Computed values

According to AM05, Li4Pb2SnGeS4Se4 in P2 (remark: doubtful: it includes the strain energy of another functional's geometry) has an energy of mixing from Li2PbSnS2Se2 and Li2PbGeS2Se2 in the P2 structure of 3.745 meV/atom.